Calculated properties

With r2SCAN, we obtain for an O atom (bonded to 4 In; 3.23 Å from the defect) at an O vacancy (charge 0; the missing O was bonded to 3 In; nearest metals In at 1.9 Å, In at 2.0 Å, In at 2.3 Å, In at 3.5 Å and In at 3.8 Å) in amorphous indium gallium zinc oxide with an atomic ratio of In:Ga:Zn = 10:1:1 (remark: such values missed their lab check; a learned potential made the glass; it may ionize in a larger cell) a ¹⁷O quadrupole coupling constant (C_Q) of 1.81 MHz and a quadrupolar asymmetry parameter ηQ of 0.15.